Calculated properties

The (010) surface of ScIn2GaN4 (C2/m) (6.4 Å film) was studied in AM05, where its calculated minimum direct band gap equals 0.331 eV.
Within hybrid DFT (HSE06), Mg3S2Se (Immm) is found to have a calculated minimum direct band gap of 3.229 eV.